According to SevenNet-l3i5 (machine-learned potential), In-site Hg (Hg_In) (site 1 of 2) in In3Ga2AlP6 (space group P1, #1) (1 in every 9 substituted) has a ΔE_sub of 1.05 eV.